Crystal, System, Method, Remark, Minimum log10 ratio of the uptake rate on Cu(111) to that on ZrO2 at 150 °C, Minimum log10 ratio of the uptake rate on Cu(111) to that on ZrO2 at 250 °C, Minimum log10 ratio of the uptake rate on Cu(111) to that on ZrO2 at 350 °C, "Orders of magnitude by which uptake on Cu(111) is faster than on ZrO2 at 150 °C, upper limit", "Orders of magnitude by which uptake on Cu(111) is faster than on ZrO2 at 250 °C, upper limit", "Orders of magnitude by which uptake on Cu(111) is faster than on ZrO2 at 350 °C, upper limit"
clean Cu(111) vs. hydroxylated m-ZrO2(-111) with 4.5 bridging OH/nm², "initial uptake of dimethylbis(methylcyclopentadienyl)hafnium with no inhibitor, precursor partial pressure 10 Pa", transition-state theory on rev-vdW-DF2//r2SCAN+rVV10 (no better than guessing on published processes), "this method missed its lab check on sticking probabilities; first steps on ideal surfaces, not a film's selectivity; the limits are for a further step that takes 1 s or no time; this approach missed its lab check on selectivity; uptake on Cu(111) may be too high", -8.1, -6.2, -4.9, -5.0, -4.1, -3.4